Computed values

Task: estimate the rev-vdW-DF2 result for Ni(acac)2 adsorbed on Ni/Si-terminated NiSi(111) precovered with 1.3 acac per nm² (1.54 nm² cell, acac: acetylacetonate).
Answer: r_max(Ni–O), adsorbate-internal bonds 2.19 Å